crystal, system, theory, remark, excess specific resistance relative to the clean boundary [fΩ m²], AR [fΩ m²], mean electron reflection probability for incidence from the (3 -4 0) grain [%], mean electron reflection probability for incidence from the (2 -11 10) grain [%], Landauer conductance per unit area [×10¹⁵ S/m²]
interstitial C solute at the asymmetric 52.2° Σ75 (3 -4 0)/(2 -11 10) boundary in fcc Rh, "site ranked 1 of 141 from the most stable by a learned potential, 0.92 solute atoms per nm²", r2SCAN + Landauer transport, this method missed its lab check on pure metals' clean boundaries, 0, 0.414, 49.3, 48.8, 1.185